Computed values

Within Boltzmann equation in r2SCAN+U, grattarolaite (Fe3O7P) (space group R3m, rhombohedral) is found to have a wave-like tunneling fraction of the lattice thermal conductivity at 300 K from the Boltzmann transport equation with r2SCAN+U of 9.23 % and a mean phonon Γ/ω at 300 K (r2SCAN+U BTE) of 2.96 %.

Within Boltzmann equation in r2SCAN+U, rhombohedral Ni2CdTeO6 (space group R3, rhombohedral) is found to have a wave-like tunneling fraction of the lattice thermal conductivity at 300 K from the Boltzmann transport equation with r2SCAN+U of 3.03 % and a mean phonon Γ/ω at 300 K (r2SCAN+U BTE) of 1.76 %.

Within Boltzmann equation in r2SCAN+U, orthorhombic Mn3Ba4O10 (space group Cmce, orthorhombic) is found to have a wave-like tunneling fraction of the lattice thermal conductivity at 300 K from the Boltzmann transport equation with r2SCAN+U of 13.00 % and a r2SCAN+U average phonon linewidth-to-frequency ratio at 300 K of 1.9 %.

Within Boltzmann equation in r2SCAN+U, trirutile WV2O6 is found to have a wave-like tunneling fraction of the lattice thermal conductivity at 300 K from the Boltzmann transport equation with r2SCAN+U of 5.60 % and a mean phonon Γ/ω at 300 K (r2SCAN+U BTE) of 1.88 %.

hexagonal Sn3Mg2O8 (space group P6_3mc, hexagonal) was studied in Boltzmann equation in r2SCAN+U, where its wave-like tunneling fraction of the lattice thermal conductivity at 300 K from the Boltzmann transport equation with r2SCAN+U equals 3.18 %, its ratio of the largest to the smallest principal lattice thermal conductivity at 300 K in r2SCAN with a Hubbard U correction equals 1.95, its r2SCAN+U phonon thermal conductivity at 300 K in the direction of poorest heat conduction equals 7.28 W/(m·K), its r2SCAN+U average phonon linewidth-to-frequency ratio at 300 K equals 1.3 % and its orientation-averaged phonon thermal conductivity at T = 300 K from r²SCAN+U Boltzmann transport calculations equals 11.91 W/(m·K).

Within Boltzmann equation in r2SCAN+U, trigonal MnO2 (space group P-31m, trigonal) is found to have a wave-like tunneling fraction of the lattice thermal conductivity at 300 K from the Boltzmann transport equation with r2SCAN+U of 0.78 % and a mean phonon Γ/ω at 300 K (r2SCAN+U BTE) of 0.59 %.

Within Boltzmann equation in r2SCAN+U, CaLaMnNbO6 (space group Pc) is found to have a wave-like tunneling fraction of the lattice thermal conductivity at 300 K from the Boltzmann transport equation with r2SCAN+U of 24.75 % and a mean phonon Γ/ω at 300 K (r2SCAN+U BTE) of 3.89 %.

CrVO4-type VPO4 (space group Cmcm, orthorhombic) was studied in Boltzmann equation in r2SCAN+U, where its wave-like tunneling fraction of the lattice thermal conductivity at 300 K from the Boltzmann transport equation with r2SCAN+U equals 1.26 % and its r2SCAN+U average phonon linewidth-to-frequency ratio at 300 K equals 0.9 %.

Within Boltzmann equation in r2SCAN+U, LiNi3AlO5 (space group C2/m) is found to have a wave-like tunneling fraction of the lattice thermal conductivity at 300 K from the Boltzmann transport equation with r2SCAN+U of 7.00 % and a mean phonon Γ/ω at 300 K (r2SCAN+U BTE) of 1.90 %.

Within Boltzmann equation in r2SCAN+U, Sr2CuTeO6 (space group I4/m) is found to have a wave-like tunneling fraction of the lattice thermal conductivity at 300 K from the Boltzmann transport equation with r2SCAN+U of 12.56 % and a r2SCAN+U average phonon linewidth-to-frequency ratio at 300 K of 4.0 %.

Within Boltzmann equation in r2SCAN+U, rhombohedral Ni4MgO8 (space group R-3m, rhombohedral) is found to have a wave-like tunneling fraction of the lattice thermal conductivity at 300 K from the Boltzmann transport equation with r2SCAN+U of 1.08 % and a r2SCAN+U average phonon linewidth-to-frequency ratio at 300 K of 0.6 %.

Cu11Ta6O26 (space group P-1) was studied in Boltzmann equation in r2SCAN+U, where its wave-like tunneling fraction of the lattice thermal conductivity at 300 K from the Boltzmann transport equation with r2SCAN+U equals 18.80 % and its mean phonon Γ/ω at 300 K (r2SCAN+U BTE) equals 2.94 %.